Simulation summary

r2SCAN+D3(BJ) run on MoReS4 (space group C2/m), -1% uniaxial strain along [001] finished: lattice constant a = 25.14 angstrom, lattice parameter b = 3.157 angstrom, lattice parameter c = 5.454 angstrom, volumetric mass density = 6.449 g/cm^3, ⟨dNN⟩ = 2.380 angstrom, shortest S nearest-neighbour distance = 2.359 angstrom
DFT-PBEsol run on PbGeTi2O6 (space group P4/mmm), at 5 GPa finished: lattice constant a = 3.851 angstrom, lattice parameter c = 7.691 angstrom, volumetric mass density = 6.866 g/cm^3, ⟨dNN⟩ = 2.071 angstrom, shortest Pb nearest-neighbour distance = 2.723 angstrom, longest Pb–neighbour distance in the first coordination sphere = 2.770 angstrom